* amorphous Sb55As9Se19Te17: r2SCAN with HSE06's shift (remark: a learned potential made the glass; this method failed a lab check: Tauc gap, between like materials) calculated Tauc bandgap Eg 0.315 eV
* amorphous Hf₀.₈₃Ta₀.₁₂Si₀.₀₅Ox: r2SCAN with HSE06's shift (remark: a learned potential made the glass) calculated Tauc bandgap Eg 5.285 eV, n at 633 nm 2.067
* amorphous silicon yttrium tantalum oxynitride (Si₀.₄₈Y₀.₄₄Ta₀.₀₈O₁.₁₀₈N₀.₄₇₅): a learned potential mass density (ρ) 4.442 g/cc, number of atoms per unit volume 75.518 atoms/nm³, coordination number averaged over all cations 5.273
* amorphous GeTeOx (Ge:Te = 22:78): r2SCAN+rVV10 (remark: a learned potential made the glass) harmonic cV at 100 K 0.186 J/(g K), harmonic cV at 150 K 0.260 J/(g K), harmonic cV at 200 K 0.315 J/(g K), harmonic cV at 250 K 0.357 J/(g K), harmonic cV at 300 K 0.389 J/(g K), harmonic cV at 400 K 0.430 J/(g K)
* amorphous silicon magnesium oxynitride (Si₀.₈₅Mg₀.₁₅O₁.₆₁₁N₀.₁₅₉): r2SCAN+rVV10 (remark: a learned potential made the glass) mass density (ρ) 2.471 g/cc, Young's modulus 85.346 GPa, average number of nearest neighbors per cation 4.059, average bond length d_avg 1.698 Å, formation energy E_f -2.753 eV/atom
* amorphous silicon aluminum barium strontium oxynitride (Si₀.₄₂Al₀.₂₃Ba₀.₂₃Sr₀.₁₂O₀.₇₀₅N₀.₅₅₄): r2SCAN+rVV10 (remark: a learned potential made the glass) Cahill–Pohl κ_min at 300 K 0.93 W/(m K), glass-limit thermal conductivity from Cahill's formula for T ≫ ΘD 1.0 W/(m K), longitudinal sound velocity 5.43 km/s, transverse speed of sound 2.94 km/s
* amorphous Nb₀.₆₃Zr₀.₂₂Ti₀.₁Si₀.₀₅O₂.₃₁: r2SCAN+rVV10 (remark: a learned potential made the glass) mass density (ρ) 4.370 g/cc, Young's modulus 84.246 GPa, average number of nearest neighbors per cation 5.669, average bond length d_avg 1.981 Å, formation energy E_f -3.053 eV/atom
* amorphous Te₀.₄₅As₀.₄Sb₀.₁₅: r2SCAN+D3 (remark: a learned potential made the glass) energy of formation 0.077 eV/atom
* amorphous Ta54Nb36Si10 oxide: r2SCAN+rVV10 (remark: a learned potential made the glass) harmonic cV at 500 K 0.433 J/(g K), harmonic cV at 600 K 0.450 J/(g K)
* amorphous Ge₀.₄₂Te₀.₃₆Si₀.₂₂: r2SCAN+rVV10 (remark: a learned potential made the glass) mass density (ρ) 4.897 g/cc, Young's modulus 45.159 GPa, mean number of nearest neighbours 3.293, average bond length d_avg 2.542 Å, formation energy E_f 0.104 eV/atom
* amorphous Se₀.₇₇As₀.₂₃: r2SCAN+rVV10 (remark: a learned potential made the glass; its conductivities tend to be high) Cahill–Pohl κ_min at 300 K 0.24 W/(m K), glass-limit thermal conductivity from Cahill's formula for T ≫ ΘD 0.24 W/(m K), longitudinal sound velocity 2.05 km/s, transverse speed of sound 1.07 km/s
* amorphous Hf₀.₅₉Al₀.₃Ti₀.₁₁O₁.₈₅: r2SCAN+rVV10 (remark: a learned potential made the glass) average Z*(Al) 3.06 e, average Z*(Hf) 4.89 e, average Z*(O) -2.32 e, average Z*(Ti) 4.56 e
* amorphous indium-gallium-zinc-oxygen (14.3 at.% In, 14.3 at.% Ga, 14.3 at.% Zn and 57.1 at.% O), Te_In: HSE06 (remark: this method failed its lab check; a learned potential made the glass; often metastable) std. dev. of the +1/0 charge transition level (above VBM, over sites) 0.31 eV
* amorphous Sn₀.₆₄Zr₀.₃Zn₀.₀₆O₁.₉₄: r2SCAN+rVV10 (remark: a learned potential made the glass) Cahill–Pohl κ_min at 300 K 0.98 W/(m K), glass-limit thermal conductivity from Cahill's formula for T ≫ ΘD 1.1 W/(m K), longitudinal sound velocity 5.35 km/s, transverse speed of sound 2.81 km/s
* amorphous phosphorus-oxygen (28.6 at.% P and 71.4 at.% O): r2SCAN+rVV10 (remark: a learned potential made the glass; this method failed its lab check; its conductivities tend to be low) Allen-Feldman thermal conductivity at 600 K 0.704 W/(m K)
* amorphous Hf₀.₅₄Sc₀.₄₆O₁.₇₇: r2SCAN+rVV10 (remark: a learned potential made the glass) electronic dielectric constant 4.37, static dielectric constant ε0 21.3
* amorphous Hf42Ti24Si19Al15 oxide: r2SCAN+rVV10 (remark: a learned potential made the glass; this method failed its lab check; its conductivities tend to be low) AF thermal conductivity at 300 K 0.803 W/(m K), α(300 K) 0.335 mm²/s
* amorphous hafnium-silicon-nitrogen-oxygen (18.2 at.% Hf, 18.2 at.% Si, 18.2 at.% N and 45.5 at.% O), Cl_O, arithmetic mean over sites: HSE06 (remark: this method missed its lab check in oxides; a learned potential made the glass; only 1 of 6 sites gave a value) vertical level position in the gap measured from EV, charge change -1 to 0 0.85 eV, E_CBM − ε_vert(-1→0) 3.77 eV
* amorphous Ta₀.₄₇W₀.₂Ti₀.₁₁Te₀.₂₂O₂.₄₄: r2SCAN+rVV10 (remark: a learned potential made the glass) mass density (ρ) 6.341 g/cc, Young's modulus 70.205 GPa, average number of nearest neighbors per cation 5.135, average bond length d_avg 1.929 Å, formation energy E_f -2.502 eV/atom
* amorphous La₀.₅₉Ti₀.₄₁O₁.₇₁: r2SCAN+rVV10 (remark: a learned potential made the glass) electronic dielectric constant 4.53, static dielectric constant ε0 25.4
* amorphous Hf85Y15 oxide: r2SCAN+rVV10 (remark: a learned potential made the glass) harmonic cV at 100 K 0.121 J/(g K), harmonic cV at 150 K 0.180 J/(g K), harmonic cV at 200 K 0.226 J/(g K), harmonic cV at 250 K 0.260 J/(g K), harmonic cV at 300 K 0.284 J/(g K), harmonic cV at 400 K 0.316 J/(g K)
* amorphous Ta₀.₅₃Si₀.₂₁Al₀.₁₃Ti₀.₁₃O₂.₂: r2SCAN+rVV10 (remark: a learned potential made the glass; this method failed its lab check; its conductivities tend to be low) AF thermal conductivity at 300 K 0.686 W/(m K), α(300 K) 0.322 mm²/s
* amorphous In₀.₆₇Hf₀.₁₉Zn₀.₁₄O₁.₅₃: r2SCAN with HSE06's shift (remark: a learned potential made the glass) n at 633 nm 2.092
* amorphous AlN, Ti on Al's site: HSE06 (remark: this method missed its lab check in oxides; a learned potential made the glass; only 2 of 6 sites gave a value) standard deviation of the site distribution of vertical levels for the -1 to 0 transition, referenced to the valence band top 0.37 eV
* amorphous Si₀.₈₂Zn₀.₁₈Ox: r2SCAN+rVV10 (remark: a learned potential made the glass) electronic dielectric constant 2.28, static dielectric constant ε0 4.81
* amorphous Ga43In26Zn18Sn13 oxide: r2SCAN with HSE06's shift (remark: a learned potential made the glass) n at 633 nm 1.997
* amorphous TiZrOx (Ti:Zr = 84:16): r2SCAN with HSE06's shift (remark: a learned potential made the glass) calculated Tauc bandgap Eg 4.049 eV, n at 633 nm 2.412
* amorphous Se₀.₅₈Sb₀.₃₅Ge₀.₀₇: r2SCAN+rVV10 (remark: a learned potential made the glass) harmonic cV at 100 K 0.201 J/(g K), harmonic cV at 150 K 0.232 J/(g K), harmonic cV at 200 K 0.246 J/(g K), harmonic cV at 250 K 0.253 J/(g K), harmonic cV at 300 K 0.257 J/(g K), harmonic cV at 400 K 0.261 J/(g K)
* amorphous In71W16Mg13 oxide: r2SCAN+rVV10 (remark: a learned potential made the glass) harmonic cV at 500 K 0.426 J/(g K), harmonic cV at 600 K 0.439 J/(g K)
* amorphous SiCNH (atomic ratio Si:C:N:H = 31:28:15:26, mass density 2.413 g cm⁻³): r2SCAN with HSE06's shift (remark: a learned potential made the glass; this method failed a lab check: refractive index) n at 633 nm 2.306
* Co₀.₇₃B₀.₂₁Mo₀.₀₆ glass: r2SCAN (remark: a learned potential made the glass) harmonic cV at 100 K 0.219 J/(g K), harmonic cV at 150 K 0.309 J/(g K), harmonic cV at 200 K 0.363 J/(g K), harmonic cV at 250 K 0.398 J/(g K), harmonic cV at 300 K 0.420 J/(g K), harmonic cV at 400 K 0.447 J/(g K)
* amorphous Si72Mg28 oxynitride with 21% N: r2SCAN (remark: a learned potential made the glass) energy of formation -2.476 eV/atom